First-principles data

Within DFT-PBEsol, the neutral Fe vacancy (13-fold site) in trigonal Fe6SiGe2 in No. 157 (27-atom simulation cell) is found to have a DOS within ~0.4 eV of E_F of 0.746 states/eV per atom, a DOS spin polarization near E_F of -54.01 %, a net spin magnetic moment per cell of 33.79 Bohr magnetons and a highest spin magnetic moment among all atomic sites of 2.406 Bohr magnetons.
A (100)-oriented surface of tetragonal Ni4Cu3Al in No. 139 (3.6 Å slab) was studied in DFT-HSE06 (remark: doubtful: it includes the strain energy of another functional's geometry), where its surface energy γ equals 1.9 J/m2.